| Compound | Space group | System | Theory | Remark | Result |
|---|---|---|---|---|---|
| Nb on Mo's site in amorphous MoN | - | mean over sites | DFT (r2SCAN) | a learned potential made the glass | net atomic charge of Nb from Bader analysis 1.74 e; volume assigned to niobium by Bader partitioning of the charge density 11.6 Å^3; on-site magnetic moment of Nb 0 μ_B; nearest-neighbor distance of Nb 2.04 Å |
| molybdenum phosphide | #187 | vacancy-mediated Nb diffusion, on Mo's site, paired with a vacancy of Mo | DFT (r2SCAN) | a structure wasn't relaxed in its final electronic state | Bader charge of Nb in the lowest-energy configuration 1.27 e; Nb magnetic moment in the lowest-energy configuration 0 μ_B; relaxation volume Ω_rel of the lowest-energy state 0.2 Å^3; shortest Nb–P interatomic distance in the most stable configuration 2.48 Å; shortest Nb–Mo interatomic distance in the most stable configuration 3.19 Å |
| lone niobium atom on a free-standing one-layer 1T-HfS2 membrane with two S vacancies, one in each face and as near each other as possible | - | where it lands | r2SCAN+rVV10 | - | net atomic charge of Nb from Bader analysis 0.16 e; nearest-neighbor Nb–S distance 2.42 Å; nearest-neighbor Nb–Hf distance 2.79 Å |